At the r2SCAN (Freysoldt) level, fourfold vacancy beside Ti in polar HfO2 at Δμ(O) = −2 eV shows an E_relax for the first trapped electron of 1.03 eV, an optical ionisation energy of the first captured electron of 3.32 eV and an E_binding of 0.407 eV.